Computed values

Crystal & Symmetry & System & Functional & Remark & Result \\
\hline
Ti4AuZnC2 & P-6m2 & (11-20) surface, 7.6 Å film & HSE06 & doubtful: it includes the strain energy of another functional's geometry & surface formation energy 2.22 J/m2 \\
Sc7NiBr12 & R-3, rhombohedral & neutral V_{Br} center (site 2 of 2), relative to the pure elements, supercell of 40 atoms & r2SCAN & - & energy of formation 3.93 eV \\
Ca2Pt3Sn & R-3m, rhombohedral & Fe_{Pt} center, substitution level 1/12 & MACE-MPA-0 (machine-learned potential) & - & ΔE_sub 1.54 eV \\
WMoS2Se2 & C2/m, monoclinic & atomically thin sheet, 3 layers thick & HSEsol & doubtful & IP 5.13 eV \\
AuBi & - & (10-10) slab, about 12 Å thick, with lead in place of the outermost bismuth & HISS & - & calculated band-gap energy 0.00 eV \\
Zr2IClBr4 & Amm2, orthorhombic & - & vdW-DF2 & doubtful: the cells may differ in a second way, such as a distortion that only some of them made, so their differences needn't come from the stated change & calculated band-gap energy 0.17 eV \\
V2NbMoTe8 & Pmm2, orthorhombic & Mn_{V} center (site 1 of 2), substitution level 1/4 & rVV10 & doubtful: the cells may be in different spin or electronic states, so their differences needn't come from the stated change & largest on-site spin moment 2.623 μ_B \\
Mo10Si5P & C2, monoclinic & neutral V_{Mo} center (15-fold site), 32-atom host supercell & LDA & - & density of electronic states g(E) within roughly 0.4 eV on either side of the Fermi level 0.643 states/eV per atom \\